| Compound | Space group | Case | Method | Remark | Result |
|---|---|---|---|---|---|
| monoclinic Pt₂Ni₂GeSi₃ | Pm, no. 6 | - | MS2 | - | electronic DOS in a window of about ±0.2 eV centered on the Fermi energy 0.260 states/eV per atom |
| tetragonal KCdSb | P4/nmm, no. 129 | - | SevenNet-0+D3(BJ) (machine-learned potential) | - | minimum optical phonon frequency ω_min at the Γ point (imaginary modes negative) 33.80 cm⁻¹ |
| InScO3 | P3m1 | - | SevenNet-l3i5 (machine-learned potential) | - | elastic modulus C44 59.04 GPa; Poisson's ratio (Voigt–Reuss–Hill average) 0.392; longitudinal wave velocity of the polycrystalline aggregate 5.299 km/s; polycrystalline transverse sound velocity 2.235 km/s; Debye temperature (elastic) 326.5 K |
| cubic Li₄NBr | P4̄3m, no. 215 | - | revPBE | - | formation enthalpy -0.53 eV per atom |
| orthorhombic ordered Ge₀.₁₂₅Si₀.₈₇₅ | Amm2, no. 38 | under biaxial strain of +1% in the (100) plane | GFN1-xTB (tight binding) | doubtful: the gap is so narrow that the bands may be inverted | electron effective mass m* 0.29 m0 |
| PdTaNbSe₆ | - | 2D slab, constrained to the PdTaNbS₆ lattice | LDA | - | mean nearest-neighbour (NN) spacing 2.484 Å; thickness t measured between outermost atomic centres 4.029 Å; ⟨d⟩ from the Se site to its 3 NNs 2.546 Å |
| rhombohedral Nb₂W₂Mo₃ | R3m, no. 160 | under 10 GPa | PET-OMat-S (machine-learned potential) | - | volume 16.4 A^3/atom |
| NbO2 | C2/m | on the lattice of VO2 | PBE | - | mean nearest-neighbour (NN) spacing 1.859 Å; mean first-shell distance at the Nb site 1.979 Å |
| Fe3PdN | Pm-3m | - | revPBE | - | calculated band gap 0.00 eV |
| tetragonal Mn₃Fe₂Ni₅ | P4/mmm, no. 123 | under biaxial strain of -0.75% in the (001) plane | LDA | - | calculated band gap 0.00 eV |
| LaScNb2O8 | I-4 | +3% uniaxial strain along [001] | PBEsol | doubtful | harmonic mean of the directional hole effective masses 1.682 m0 |
| tetragonal Rb₂CsScF₆ | I4/m, no. 87 | - | LDA | - | electron effective mass m* 0.48 m0 |